orthorhombic AgY₂Si₃ (No. 44) was studied in r2SCAN meta-GGA, where its n(Y 4d) per atom summed over filled states equals 2.2, its band center ε_4d − E_F of occupied Y states equals -2.49 eV, its n(Ag 4d) per atom summed over filled states equals 9.7, its band center ε_4d − E_F of occupied Ag states equals -6.05 eV, its n(Si 3p) per atom summed over filled states equals 3.1 and its band center ε_3p − E_F of occupied Si states equals -3.69 eV.
Within r²SCAN+U, orthorhombic Rb₂VO₈P₂ (No. 19) is found to have a n(Rb 4p) per atom summed over filled states of 6.0, a Rb 4p-band center vs. VBM (occupied states) of -9.57 eV, a n(V 3d) per atom summed over filled states of 3.0, a V 3d-band center vs. VBM (occupied states) of -3.30 eV, a n(P 3p) per atom summed over filled states of 1.1 and a P 3p-band center vs. VBM (occupied states) of -6.31 eV.
Within r2SCAN meta-GGA, orthorhombic Zn₂Mg₂Sr₃ (No. 57) is found to have a n(Zn 3d) per atom summed over filled states of 10 and a band center ε_3d − E_F of occupied Zn states of -7.20 eV.
Within r²SCAN+rVV10, rhombohedral ZnSrPBr (No. 166) is found to have a n(Zn 3d) per atom summed over filled states of 10, a Zn 3d-band center vs. VBM (occupied states) of -6.84 eV, a n(P 3p) per atom summed over filled states of 4.8, a P 3p-band center vs. VBM (occupied states) of -2.25 eV, a n(Br 4p) per atom summed over filled states of 5.7 and a Br 4p-band center vs. VBM (occupied states) of -2.99 eV.
Within r2SCAN meta-GGA, cubic ThK₂TeO₆ (No. 225) is found to have a n(K 3p) per atom summed over filled states of 6.0, a K 3p-band center vs. VBM (occupied states) of -11.62 eV, a n(Th 6d) per atom summed over filled states of 1.5, a Th 6d-band center vs. VBM (occupied states) of -2.79 eV, a n(Th 5f) per atom summed over filled states of 0.7 and a Th 5f-band center vs. VBM (occupied states) of -1.81 eV.
monoclinic NbTi₃N (No. 12) was studied in r2SCAN meta-GGA, where its n(Ti 3d) per atom summed over filled states equals 2.7, its band center ε_3d − E_F of occupied Ti states equals -1.65 eV, its n(Nb 4d) per atom summed over filled states equals 4.5, its band center ε_4d − E_F of occupied Nb states equals -1.48 eV, its n(N 2p) per atom summed over filled states equals 4.2 and its band center ε_2p − E_F of occupied N states equals -5.18 eV.
monoclinic La₃GeTe₂ (No. 15) was studied in r²SCAN+rVV10, where its n(La 5d) per atom summed over filled states equals 2.1, its n(La 4f) per atom summed over filled states equals 0.2, its band center ε_4f − E_F of occupied La states equals -2.02 eV, its n(Ge 4s) per atom summed over filled states equals 1.4, its band center ε_4s − E_F of occupied Ge states equals -7.71 eV and its n(Ge 4p) per atom summed over filled states equals 3.1.
Ba5AsI5 (C2/m) was studied in r²SCAN+rVV10, where its n(I 5p) per atom summed over filled states equals 5.7 and its band center ε_5p − E_F of occupied I states equals -5.26 eV.
Within r²SCAN+rVV10, monoclinic Ba₄GeSI₂ (No. 10) is found to have a n(S 3p) per atom summed over filled states of 5.5, a band center ε_3p − E_F of occupied S states of -3.48 eV, a n(I 5p) per atom summed over filled states of 5.7 and a band center ε_5p − E_F of occupied I states of -4.83 eV.
BaSrCuAl (R3m) was studied in r²SCAN+rVV10, where its n(Ba 5p) per atom summed over filled states equals 6.0, its band center ε_5p − E_F of occupied Ba states equals -14.15 eV, its n(Cu 3d) per atom summed over filled states equals 9.8, its band center ε_3d − E_F of occupied Cu states equals -3.03 eV, its n(Al 3p) per atom summed over filled states equals 3.1 and its band center ε_3p − E_F of occupied Al states equals -1.53 eV.
Within r2SCAN meta-GGA, hexagonal Al₃CrHf₂ (No. 194) is found to have a n(Hf 5d) per atom summed over filled states of 3.1, a band center ε_5d − E_F of occupied Hf states of -2.02 eV, a n(Cr 3d) per atom summed over filled states of 5.0, a band center ε_3d − E_F of occupied Cr states of -2.29 eV, a n(Al 3p) per atom summed over filled states of 2.4 and a band center ε_3p − E_F of occupied Al states of -3.55 eV.
MnInCl2F (P4/mmm) was studied in r²SCAN+U, where its n(Mn 3d) per atom summed over filled states equals 5.2, its Mn 3d-band center vs. VBM (occupied states) equals -3.16 eV, its n(In 5s) per atom summed over filled states equals 1.9, its In 5s-band center vs. VBM (occupied states) equals -2.34 eV, its n(In 5p) per atom summed over filled states equals 0.6 and its In 5p-band center vs. VBM (occupied states) equals -3.57 eV.
hexagonal Ga₂InSr₃Ba₃ (No. 189) was studied in r2SCAN meta-GGA, where its n(Ga 4s) per atom summed over filled states equals 1.7, its band center ε_4s − E_F of occupied Ga states equals -5.48 eV, its n(Ga 4p) per atom summed over filled states equals 3.3 and its band center ε_4p − E_F of occupied Ga states equals -0.76 eV.
Within r²SCAN+rVV10, monoclinic LaCs₃P₂S₈ (No. 4) is found to have a n(Cs 5p) per atom summed over filled states of 6.0, a Cs 5p-band center vs. VBM (occupied states) of -7.58 eV, a n(La 5d) per atom summed over filled states of 1.7, a n(La 4f) per atom summed over filled states of 0.2, a La 4f-band center vs. VBM (occupied states) of -1.40 eV and a n(P 3p) per atom summed over filled states of 2.8.
Within r2SCAN meta-GGA, tetragonal LaBa₃O₄ (No. 139) is found to have a n(O 2p) per atom summed over filled states of 5.1 and a band center ε_2p − E_F of occupied O states of -4.35 eV.
Within r2SCAN meta-GGA, monoclinic GaSc₆S₅ (No. 12) is found to have a n(Sc 3d) per atom summed over filled states of 1.9, a band center ε_3d − E_F of occupied Sc states of -3.33 eV, a n(Ga 4s) per atom summed over filled states of 1.3, a band center ε_4s − E_F of occupied Ga states of -6.64 eV, a n(Ga 4p) per atom summed over filled states of 2.7 and a band center ε_4p − E_F of occupied Ga states of -1.76 eV.
Within r2SCAN meta-GGA, orthorhombic Ni₂Mn₂GeSi (No. 26) is found to have a n(Mn 3d) per atom summed over filled states of 5.7, a band center ε_3d − E_F of occupied Mn states of -2.85 eV, a n(Ni 3d) per atom summed over filled states of 8.9, a band center ε_3d − E_F of occupied Ni states of -2.52 eV, a n(Ge 4s) per atom summed over filled states of 1.5 and a band center ε_4s − E_F of occupied Ge states of -9.91 eV.
Within r2SCAN meta-GGA, cubic SnRh₆Sb (No. 225) is found to have a n(Sb 5s) per atom summed over filled states of 1.6, a band center ε_5s − E_F of occupied Sb states of -9.95 eV, a n(Sb 5p) per atom summed over filled states of 3.0 and a band center ε_5p − E_F of occupied Sb states of -4.98 eV.
La5Ni2Zn (I4/mcm) was studied in r2SCAN meta-GGA, where its n(La 5d) per atom summed over filled states equals 2.4, its band center ε_5d − E_F of occupied La states equals -1.47 eV, its n(La 4f) per atom summed over filled states equals 0.2, its band center ε_4f − E_F of occupied La states equals -1.19 eV, its n(Ni 3d) per atom summed over filled states equals 8.8 and its band center ε_3d − E_F of occupied Ni states equals -1.96 eV.
Within r²SCAN+rVV10, Rb3ZnCl6 (Cmc21) is found to have a n(Rb 4p) per atom summed over filled states of 6.0, a band center ε_4p − E_F of occupied Rb states of -9.22 eV, a n(Zn 3d) per atom summed over filled states of 10, a band center ε_3d − E_F of occupied Zn states of -5.18 eV, a n(Cl 3p) per atom summed over filled states of 5.6 and a band center ε_3p − E_F of occupied Cl states of -1.72 eV.
monoclinic TiNaKO₃ (No. 15) was studied in r2SCAN meta-GGA, where its n(K 3p) per atom summed over filled states equals 6.0, its K 3p-band center vs. VBM (occupied states) equals -12.04 eV, its n(Ti 3d) per atom summed over filled states equals 2.1, its Ti 3d-band center vs. VBM (occupied states) equals -2.36 eV, its n(O 2p) per atom summed over filled states equals 5.0 and its O 2p-band center vs. VBM (occupied states) equals -1.56 eV.
triclinic C₁₄H₁₅BrINO₂ (No. 2) was studied in r²SCAN+rVV10, where its n(C 2p) per atom summed over filled states equals 2.8, its C 2p-band center vs. VBM (occupied states) equals -5.44 eV, its n(H 1s) per atom summed over filled states equals 0.7, its H 1s-band center vs. VBM (occupied states) equals -5.95 eV, its n(O 2p) per atom summed over filled states equals 4.5 and its O 2p-band center vs. VBM (occupied states) equals -4.45 eV.
Within r²SCAN+rVV10, La6PtBr10 (P-1) is found to have a n(Br 4p) per atom summed over filled states of 5.3 and a Br 4p-band center vs. VBM (occupied states) of -5.19 eV.
rhombohedral Ca₈SrSb₆ (No. 148) was studied in r²SCAN+rVV10, where its n(Sb 5s) per atom summed over filled states equals 1.8, its Sb 5s-band center vs. VBM (occupied states) equals -8.31 eV, its n(Sb 5p) per atom summed over filled states equals 5.0 and its Sb 5p-band center vs. VBM (occupied states) equals -1.40 eV.